Computed values

- Li2SnGeSe3S (Cm): SevenNet-l3i5 (machine-learned potential) (remark: doubtful: the cell and its end members may not have kept one structure) energy relative to the composition-weighted average of Li2SnGeS4 and Li2SnGeSe4 in their Cm forms 0.101 meV per atom